Calculated properties

compound & system & theory & remark & result \\
\hline
I-covered Ti(0001) (3.4 I atoms per nm² on the terrace) & etch step *TiI + *I → TiI2(g) (the Ti is an adatom, and takes I from the terrace), surface area of 1.19 nm² per cell & rev-vdW-DF2//r2SCAN+rVV10 & not checked against measurements; its electronic state is in doubt; r2SCAN+rVV10's magnetism here may be an artefact; the open-shell product is less sure; the saddle may be that of another motion & overall barrier including desorption (largest rise from any state to a later one) 5.58 eV \\
fluorinated α-Al$_{2}$O$_{3}$(0001) with 10.2 F/nm² & ligand transfer F* + Hhfac → hfac* + HF, which hands hfac to a top Al atom (originally bonded to 2 O and 2 F), surface area of 1.37 nm² per cell & rev-vdW-DF2//r2SCAN+rVV10 & r2SCAN+rVV10 missed its lab check on barriers; a more strongly bound state lies off this path; the starting site has a lower form & overall barrier including desorption (largest rise from any state to a later one) 0.72 eV \\
inward diffusion of O at the Cu(111) surface & the most weakly bound atom of an adsorbed layer of 5.9 O atoms/nm² (3 per cell), with the others left on the surface, from its most stable site up to 2.15 Å deep to that 2.15 to 4.3 Å deep & r2SCAN+rVV10 on rescaled rev-vdW-DF2 geometries & not checked against measurements; a host atom moved far off its site; the saddle leads to a state with another adatom moved & E$_{a}$ (overall, without ZPE) 1.32 eV \\
silanol-terminated alpha-cristobalite SiO$_{2}$ (101) surface, 4.9 OH nm⁻², all single silanols & etch step (*NH)3SiF + HF(g) + HF(g) → (*NH)2SiF2 + *NH2 + HF(g) (HF breaking the Si-N back bond, with a second HF as the proton's relay; NH in place of three of the site's O neighbours), surface area of 1.63 nm² per cell & HSE06-D3(BJ)//r2SCAN+rVV10 & r2SCAN+rVV10 missed its lab check on barriers; a better way to the gas may need less; a higher saddle may lie on the way; the saddle covers only a later part of the step & overall barrier including desorption (largest rise from any state to a later one) 0.67 eV \\
inward diffusion of O at the Si/Ti-terminated Ti5Si3(0001) surface & the most weakly bound atom of an adsorbed layer of 10.4 O atoms/nm² (5 per cell), with the others left on the surface, from its most stable site on the surface to that up to 2.15 Å deep & r2SCAN+rVV10 on rescaled rev-vdW-DF2 geometries & not checked against measurements; the slab may have a lower magnetic state; metastable, as a structure with one of the layer's atoms under the surface lies lower; the saddle leads to a state with another adatom moved & E$_{a}$ (overall, without ZPE) 0.75 eV \\
hydroxylated monoclinic-phase ZrO$_{2}$(001) at 7.5 bridging OH per nm² & reaction O-H* + TaCl5 → O-TaCl4* + HCl (first ligand exchange), in-plane supercell area of 1.07 nm² & HSE06-D3(BJ)//r2SCAN+rVV10 & r2SCAN+rVV10 missed its lab check on barriers; a higher saddle may lie on the way; a lower path may exist; the path ends above the lowest product, and the step's own rise may be far lower; the saddle may be that of another motion & overall energy barrier including desorption (largest rise from any state to a subsequent one) 1.79 eV \\
Si(110) slab with the remaining surface sites capped by H atoms & reaction SnH3* + H* → SnH2* + H2(g) (elimination from an adsorbed fragment; the group's H leaves with the other site's H) at two bonded surface atoms (Si-SnH3 and Si-H), in-plane supercell area of 1.25 nm² & rev-vdW-DF2//r2SCAN+rVV10 & not checked against measurements; the path ends above the lowest product, and the step's own rise may be far lower; the path's product lies well above the lowest & overall energy barrier including desorption (largest rise from any state to a subsequent one) 1.70 eV \\
bulkward diffusion of F at tetragonal-phase MoSi$_{2}$(110) (Mo/Si termination) & F at 1.9 atoms/nm², initial state the most stable surface site, final state the most stable site 2.15–4.3 Å beneath the surface & rev-vdW-DF2 & not checked against measurements; the saddle leads to a state with a displaced host atom & E$_{a}$ (overall, without ZPE) 5.42 eV \\
ZnO(0001) (wurtzite), hydroxylated with 5.6 bridging OH/nm² & etch step *Zn + *OH + HF(g) + NH3(g) → *Zn-F + H2O(g) + NH3(g) (HF turning OH into H2O, with NH3 as the proton's relay), simulation cell of 1.08 nm² & r2SCAN+rVV10 & not checked against measurements; a better way to the gas may need less; a higher saddle may lie on the way; a lower path may exist; the polar slab has an unscreened field; the saddle covers only a later part of the step & overall energy barrier (largest increase from any state to a subsequent one, including desorption) 2.04 eV \\
H-covered Ge(001)-2×1 & reaction CH3(g) + H* → CH4(g) (abstraction by a radical) at a surface Sn atom next to Ge, A = 2.56 nm² per surface cell & HSE06-D3(BJ)//r2SCAN+rVV10 with a CCSD(T) cluster correction & r2SCAN+rVV10 missed its lab check on barriers; no saddle was found; the barrier from the intact adsorbed state is unknown & overall energy barrier including desorption (largest rise from any state to a later one) 0.16 eV \\
β-Si$_{3}$N$_{4}$(0001) surface with 6.0 NH$_{2}$/nm² and 6.0 NH/nm² & reaction N-H* + ZrCl4 → N-ZrCl3* + HCl (first ligand exchange), A = 1.50 nm² per surface cell & HSE06-D3(BJ)//r2SCAN+rVV10 & r2SCAN+rVV10 missed its lab check on barriers; a higher saddle may lie on the way; other bonds change too; the path ends above the lowest product, and the step's own rise may be far lower & overall energy barrier including desorption (largest rise from any state to a later one) 1.39 eV \\
fluorinated monoclinic HfO$_{2}$(-111) surface at a F coverage of 18.3 nm⁻² & ligand transfer F* + SiBr4 → Br* + SiFBr3, which hands Br to a top Hf atom (originally bonded to 5 F and 3 O), surface area of 1.31 nm² per cell & RPBE//r2SCAN+rVV10 & r2SCAN+rVV10 missed its lab check on barriers; a higher saddle may lie on the way; a lower path may exist; the product has a lower form; the starting site has a lower form; the surface is metastable, as it has a lower form & overall barrier including desorption (largest rise from any state to a later one) 2.36 eV \\
amorphous GaF3 & ligand transfer F* + Sn(acac)2 → acac* + SnF(acac), which hands acac to a top Ga atom (originally bonded to 5 F), 1.39 nm² cell & RPBE//r2SCAN+rVV10 & r2SCAN+rVV10 missed its lab check on barriers; a lower path may exist; a more strongly bound state lies off this path; one site of one small amorphous model & overall barrier including desorption (largest rise from any state to a later one) 1.16 eV \\
Si$_{0.5}$Ge$_{0.5}$(100)-(2×1) with one F per dimer atom & etch step (*Ge)GeF3 + F(g) → *Ge• + GeF4(g) (F• breaking the last Ge-Ge back bond; once the site has reacted with 2 F2), surface area of 1.22 nm² per cell & HSE06-D3(BJ)//r2SCAN+rVV10 with a ωB97M-V cluster correction & r2SCAN+rVV10 missed its lab check on barriers; no saddle was found; one random arrangement of the alloy; other bonds change too; semilocal DFT tends to lower or remove radicals' barriers & overall barrier including desorption (largest rise from any state to a later one) 0.55 eV \\
C penetration into NiSi(010) (Ni/Si termination) & b < a < c setting, C coverage 1.7 nm⁻², lowest-energy site ≤ 2.15 Å deep → lowest-energy site 2.15–4.3 Å deep & r2SCAN+rVV10 on rescaled rev-vdW-DF2 geometries & not checked against measurements; a host atom moved far off its site; the saddle leads to a state with a displaced host atom & E$_{a}$ (overall, without ZPE) 1.81 eV \\
clean TiO$_{2}$-terminated (001) surface of tetragonal SrTiO$_{3}$ & etch step *OH + *OH → *O + H2O(g) (H2O forming from OH and a neighbouring OH; once the site has reacted with 2 HF), surface area of 1.21 nm² per cell & HSE06-D3(BJ)//r2SCAN+rVV10 & not checked against measurements; a higher saddle may lie on the way; the initial surface may have a lower form & overall barrier including desorption (largest rise from any state to a later one) 1.38 eV \\